Simulation summary

DFT-HSE06 gives an Au–B defect pair (AuSi–BSi) in diamond cubic Si (charge +1, spin 1/2, about C3v symmetry, nucleus: B with 3 Si at 2.06 Å and 1 Au at 2.23 Å, part of the defect and with the most spin) (remark: sensitive to the k-mesh) a boron-11 quadrupole coupling constant (QCC) of 0.80 MHz, a η of 0.00, a Voronoi spin population of the atom of 0.290 electrons, a N_s↑ − N_s↓ in the atom's PAW sphere of 0.011 electrons and a site-projected net spin of p character (PAW sphere) of 0.141 electrons.
LAK gives the Ba-Pt-Cd compound BaPtCd2 (#63) (crystal structure from r2SCAN, cell edges a, c, b in order of increasing length) a G/A (ballistic) across (111) of 0.426 ×10¹⁵ S/m².
harmonic transition-state theory on optB88-vdW//rev-vdW-DF2 gives *BBB → *B2 + *B on t-WSi2(112) (tetragonal phase, Si-terminated) (remark: the same calculation in rev-vdW-DF2 missed its lab check on barriers; an adsorbed atom has sunk below the surface; the surface itself rearranges; a lower path, on which other bonds change too, may exist; only an estimate, as no saddle converged) a log10 k_b (s⁻¹ per site, unit coverages) at 300 °C of 5.4.
DFT-r2SCAN gives a Ta–N defect pair (Ta_{Hf}–N_{i}) in monoclinic HfO2 (#14) (charge 0, at a 3-fold site of O, C1 symmetry, local vibrational mode: the only one, mainly a stretch of O-N) (remark: its lab check passed, but had no case like this) a harmonic ¹⁴N → ¹⁵N isotope shift for the defect N atom of -17.4 cm^-1 and a harmonic wavenumber shift Δν for ¹⁸O-for-¹⁶O substitution at one oxygen atom 1.49 Å from the defect's nitrogen of -18.6 cm^-1.